First-principles data

formula, symmetry, case, theory, remark, result
AlOs, Pm-3m, "vacancy-mediated Ti diffusion, from Ti_Os plus V_Os, ground-state pair has Ti moved to the Al sublattice, rich-limit chemical potentials from the elements or vanishing vacancy formation energy, competing compounds neglected", optB86b-vdW on r2SCAN geometries, the same calculation in r2SCAN missed its lab check; an upper bound; diffusion in real samples may be far faster, Q with thermal equilibrium vacancies (Os-rich limit) 3.95 eV; Q with thermal equilibrium vacancies (Al-rich limit) 3.22 eV
bare Si(001) slab with the (2×1) reconstruction, -, "band of the Si-Ge stretch of GeH3 bonded to Si (mixed with the motion of the slab's own bonds; one mode per cell) at the reacting site after the step GeH4(g) → GeH3* + H* (at the two atoms of one dimer (bare Si and bare Si)), in-plane cell area of 2.4 nm²", GGA-PBEsol, the product may have lower forms, harm. freq. 406 1/cm
α-cristobalite SiO2(101) with 4.9 Si-H per nm², -, "Cl atom (bonded to Al; one of 3 alike) of intact adsorbed AlCl3, coverage 0.61 per nm²", r2SCAN+rVV10, -, "chlorine–aluminum bond length 2.11 Å; height along the surface normal, measured from the adsorbate-free slab's topmost heavy atom 2.7 Å"
non-crystalline In-Ga oxide of metal composition In:Ga = 3:1, -, "In atom (bonded to 6 O; 3.12 Å from the defect) at interstitial H (charge -1; as H on metal; nearest metals In at 1.8 Å, In at 1.9 Å, In at 3.0 Å, In at 3.1 Å and In at 3.1 Å)", r2SCAN meta-GGA, "such values missed their lab check, which had only other elements; a learned potential made the glass; usually not the lowest form at this charge", ¹¹⁵In NMR quadrupolar coupling parameter C_Q -167 MHz; quadrupole asymmetry parameter η 0.77
Ni2Al3, P-3m1, "free-standing 0.42 nm diameter [0001] nanowire, 5 atoms per repeat, as Al3Ni2", PBEsol on rescaled r2SCAN geometries, "run without spin, though it may be magnetic", N(E_F) 0.822 states/(eV atom)
an extra Zn atom in amorphous ZrB2, -, "relaxed from the largest voids, mean over sites", r2SCAN meta-GGA, a learned potential made the glass, atoms-in-molecules (AIM) charge on Zn in its relaxed site -0.19 e; V_Bader(Zn) at the energy minimum 13.4 Å^3; μ(Zn) at the equilibrium site 0 Bohr magnetons; shortest interatomic distance from Zn after relaxation 2.12 Å
adsorbate-free β-Si3N4(10-10), -, "F atom (bonded to Si of the surface; one of 2 alike) of reacted WF6 (split into F4W (on N) and 2 × F (on Si)), adsorbed at an areal density of 0.76/nm²", HSE06 ΔSCF on r2SCAN+rVV10 geometries, not checked against measurements; other products may be lower, F 1s binding energy shift relative to F bonded to W in gas-phase WF6 -1.42 eV
Dy2O3, Ia-3, "Be_{Dy} center, site 8a, first shell 6 × O at 2.28 Å on average, in the dopant's best-case growth limit, with Be at -4.85 eV and Dy at -7.83 eV versus their elemental reference phases", r2SCAN with HSE06 band edges + a polaron self-interaction correction, the guest's 4f shell is frozen; not checked against measurements, energy of formation for net charge 0 with the electron chemical potential at the VBM 3.66 eV
[Co(C6H15NO3)(H2O)2]2+ cation in aqueous media, -, "octahedral, quartet, ligand bound by 3 alcohol OH and 1 amine N, protonated at coordinated alcohol O ×3; ligand, in any protonation state: triethanolamine", ωB97M-V/SMD//B3LYP-D4 with 12 explicit outer waters, -, sum of IAO charges on the outer-shell water molecules 0.44 e
non-crystalline In-Zn oxide of metal composition In:Zn = 2:1, -, "In atom (bonded to 5 O; 3.14 Å from the defect) at interstitial H (charge +1; as a hydroxyl; nearest metals In at 2.6 Å, In at 2.7 Å, In at 3.0 Å, In at 3.1 Å and In at 3.1 Å)", r2SCAN meta-GGA, "not checked against measurements; a learned potential made the glass; includes a lasting rearrangement of the glass; without the cell's charged background, about 0.2 eV higher per unit of positive charge; with the core hole its sign may differ", "initial-state In 1s core-level binding energy shift relative to the In average in the defect-free film -0.18 eV; In 1s BE shift (initial state only, same atom, defective minus pristine) 0.11 eV"
o-HfO2, Pca2_1, "Y_{Hf}–N_{O}, energetically preferred configuration in each charge state", r2SCAN meta-GGA, not checked against measurements, E(+1/0) - E_VBM 1.19 eV; pressure derivative of the (+1/0) level position above the valence-band maximum -7 meV/GPa; pressure coefficient of E_C − ε(+1/0) 18 meV/GPa
O vacancy with 2 N in place of 2 O beside it near the interface of Al2SiO5 on GaN(0001), -, "interface 1, GaN (0001) (Ga face)/amorphous Al2SiO5, d = 0.8 Å into the Al2SiO5", r2SCAN meta-GGA, one site in one model; includes a wider rearrangement of the stack; its depth differs with its charge; the same calculation in HSE06 missed its lab check, "trap energy E_T − E_V for the 0/-1 transition, with respect to the GaN valence band 2.08 eV; trap energy E_T − E_V for the -1/-2 transition, with respect to the GaN valence band 2.19 eV"
MgSe4Zn3, P-43m, "W_{i} center, ordered alloy", DD-RSH-CAM, a lower state may be missing; this method missed its lab check, highest thermodynamically stable charge state 3 e; lowest stable charge state -1 e
Au on Si's site near the interface of SiO2 on Si0.75Ge0.25(001) strained to Si, -, 3.6 Å into the Si0.75Ge0.25 from interface 1, HSE06 hybrid DFT, one site in one model; shallow levels aren't counted, "stable defect charge at E_F − E_V = 0, with E_V that of Si0.75Ge0.25 0.00 e; stable defect charge state at E_F = E_C of Si0.75Ge0.25 -1 e"
Hf(cyclo[CCHCHCHCH])(N(CH3)2)3 adsorbed on Hf/N-terminated HfN(100), -, -, rev-vdW-DF2, "an adsorbate's ring lies on the surface, and has nearly left its metal", "total net Bader charge summed over the adsorbate atoms -1.13 e; adsorbate-induced work function change, one adsorbate per 1.54 nm² 0.02 eV; top harmonic vibrational frequency of the adsorbed species 3104 1/cm"
N2O adsorbed on Ir(111) precovered with 7.8 CO per nm², -, 1.03 nm² cell, rev-vdW-DF2, "this method missed its lab check on clean surfaces; the layer rearranges into a higher form than its reference, and a lower one may exist", "E_ads (negative if bound) -0.18 eV; change in adsorbate binding energy from the clean surface (positive = weakened, negative = strengthened) 0.38 eV"
wurtzite AlN with Mg on 8.33% of the cation sites and Si on 8.33% of the cation sites, -, "(0001) film at 0% biaxial strain, one quasi-random Al40Mg4Si4N48 cell, lowest unconstrained path found for polarization reversal in 48 formula units", HSE06 on r2SCAN+rVV10 geometries, -, calculated energy band gap (at the transition state) 4.6 eV
MgO, Fm-3m, "N on O's site next to N on O's site, charge +2, D2h symmetry", RPBE at r2SCAN's lattice, -, length of the defect's N-N bond 1.323 Å
gas-phase dissociation RhCp(vtms)⁻ (rearranged) → Rh(vtms) + Cp⁻, -, vtms: vinyltrimethylsilane, ωB97M-V//ωB97X-D3(BJ), not checked against measurements, E_diss at 0 K 2.75 eV
reaction Co(iPr-dad)2* → Co(CH3CH(CH3)NCHCNCH(CH3)CH3)(iPr-dad)* + H* on Si-terminated CoSi2(111) precovered with 2.0 N(CH3)2 per nm², -, "1.49 nm² cell, iPr-dad: 1,4-diisopropyl-1,4-diazabutadiene", harmonic transition-state theory on rev-vdW-DF2, "this method missed its lab check on clean surfaces' barriers; the barrier may be too high, as the path starts above the reactants' lowest state; may be too fast, as any rise to the separated fragments isn't counted", "200 °C forward rate constant, log10(k/s⁻¹) 5.0; 300 °C forward rate constant, log10(k/s⁻¹) 6.2; 400 °C forward rate constant, log10(k/s⁻¹) 7.1"
[Ti(H2O)6]³⁺(aq) + C2H6O7P2²⁻(aq) ⇌ [Ti(C2H6O7P2)(H2O)4]⁺(aq) + 2 H2O, -, "ligand, in any protonation state: 1-hydroxyethane-1,1-diphosphonate", ωB97M-V/C-PCM//B3LYP-D4 with no outer waters, the same calculation in ωB97M-V/SMD missed its lab check, common logarithm of the equilibrium binding constant at 25 °C 37.4
F on O's site in amorphous Ga-Zn oxide (Ga:Zn = 5:1), -, mean over sites, HSE06 hybrid DFT, a learned potential made the glass; not checked against measurements; the sites that gave a value needn't be typical, "energy change on filling the oxygen vacancy from ½F2 (charge 0 before and +1 after, Fermi level at the conduction band edge, negative if favourable) -3.64 eV; energy change on filling the oxygen vacancy from ½F2 (charge +2 before and +1 after, Fermi level at the conduction band edge, negative if favourable) -5.17 eV"
4H-CSi, -, "Ge_{Si}–B_{Si}, 4H polytype, charge 0, spin 1/2, on the hexagonal site of Si and the hexagonal site of Si, about C1 symmetry, nucleus: C with 3 Si at 1.86 Å, with the most spin", r2SCAN on HSE06 geometries, in a test radical the isotropic part was over 25% off the all-electron value, isotropic ¹³C hyperfine coupling constant 122 MHz; axial component b of the carbon-13 hyperfine tensor (A∥ = a + 2b) 52.3 MHz
subsurface interstitial Cl under the Al-terminated NiAl(100) surface, -, "1.5 Cl atoms/nm², most stable site 2.15 to 4.3 Å deep", r2SCAN+rVV10 on rescaled rev-vdW-DF2 geometries, "the same calculation in rev-vdW-DF2 missed its lab check on pure metals; the clean slab may be magnetic; a host atom moved far off its site; metastable, as a structure with a displaced host atom lies over 1 eV lower", "E_abs of Cl (gas ref. HCl − 0.5 H2, exothermic negative) 6.02 eV"